## NbWSe2Te2 (P3m1), neutral Te-on-Nb antisite, 24-atom cell, from the pure elements
PET-OMat-S (machine-learned potential) results
remark: doubtful: it includes the strain energy of another functional's geometry
formation energy E_f: 3.54 eV

## carbon (C) (C2/m), neutral vacancy (site 1 of 2), 36-atom simulation cell, with respect to the elemental phases
PET-OMat-S (machine-learned potential) results
remark: doubtful: it includes the strain energy of another functional's geometry
formation energy E_f: 7.44 eV

## Al2InGa3N3P3 (P31m), neutral Ga-on-Al antisite, 36-atom cell, from the pure elements
PET-OMat-S (machine-learned potential) results
formation energy E_f: 1.31 eV

## scandium aluminate (ScAlO3) (R3c), neutral vacant O site, 70-atom simulation cell, with respect to the elemental phases
DFT-PBEsol results
formation energy E_f: 6.61 eV

## titanium nitride (TiN) (I4/mmm), neutral vacant Ti site, in-plane strain: +3% biaxial, plane: (001), cell size: 32 atoms, μ_Ti at the Ti-rich limit
DFT-r2SCAN results
remark: doubtful: it includes the strain energy of another functional's geometry
formation energy E_f: 3.56 eV

## MgSrSe2 (R-3m), neutral vacant Mg site, biaxially strained by -1.5% in the (0001) plane ({111} in cubic notation), cell of 28 atoms, elemental reference states
DFT (LDA) results
remark: doubtful: it includes the strain energy of another functional's geometry
formation energy E_f: 5.06 eV

## AlGaIn2S6 (R3), neutral antisite Al on the In sublattice (site 2 of 2), 30-atom simulation cell, with respect to the elemental phases
SevenNet-0 (machine-learned potential) results
formation energy E_f: -0.98 eV

## CdMg2O3 (I-4m2), neutral O vacancy (next to 4 Mg), 30-atom cell, from the pure elements
DFT-PBE results
formation energy E_f: 5.74 eV

## GeCr2SiTe6 (R3), neutral vacant Cr site (site 2 of 2), 30-atom simulation cell, with respect to the elemental phases
rVV10 results
formation energy E_f: 1.82 eV

## CuEuAs (P63/mmc), neutral antisite Cu on the As sublattice, 24-atom simulation cell, with respect to the elemental phases
DFT-r2SCAN results
remark: doubtful: it includes the strain energy of another functional's geometry
formation energy E_f: 3.07 eV

## rhombohedral copper scandium oxide, neutral H interstitial, 28-atom simulation cell, with respect to the elemental phases
DFT-PBE results
formation energy E_f: 0.93 eV

## HInO2 (Pmn21), neutral vacant H site, 32-atom simulation cell, with respect to the elemental phases
DFT-PBEsol results
remark: doubtful: it includes the strain energy of another functional's geometry
formation energy E_f: 3.06 eV

## AlIrRuTi (Cmm2), neutral antisite Ir on the Ti sublattice, biaxially strained by +3.6% in the (110) plane, supercell of 32 atoms, pure-element chemical potentials
DFT-r2SCAN results
remark: doubtful: it includes the strain energy of another functional's geometry
formation energy E_f: 2.51 eV

## lanthanum hexaboride (LaB6) (Pm-3m), neutral vacant B site, 28-atom simulation cell, La-rich chemical potentials
DFT-PBEsol results
formation energy E_f: 2.86 eV

## W3NbSe8 (Pmm2), neutral vacant Se site (site 1 of 4), 24-atom simulation cell, with respect to the elemental phases
DFT (LDA) results
remark: doubtful: it includes the strain energy of another functional's geometry
formation energy E_f: 3.65 eV

## GeIn2Te4, neutral antisite Te on the In sublattice in a sheet, 28-atom simulation cell, with respect to the elemental phases
PET-MAD-S 1.6 (machine-learned potential) results
remark: doubtful: the cell's symmetry or starting geometry may have kept it from a lower structure
formation energy E_f: 1.28 eV